GGA-PBEsol run on tetragonal strontium scandium indium germanide SrSc2InGe (I4mm, #107) finished: energy of formation = -0.46 eV per atom
GGA-PBEsol run on monoclinic lead zirconium oxide Pb2Zr3O8 (C2/m, #12), lattice parameters set to Ca2Zr3O8 values finished: calculated band gap = 2.79 eV
r²SCAN run on AgCu3Zn4 (P4/mmm), -1.5% uniaxial strain along [001] (remark: doubtful: the k-mesh, or the interpolation on it, may be too coarse) finished: energy relative to the unstrained cell = 0.701 meV/atom, uniaxial stress, positive in tension = -0.943 GPa
r²SCAN-L run on triclinic Sb4SeO7 (P-1, #2) finished: calculated band gap = 0.25 eV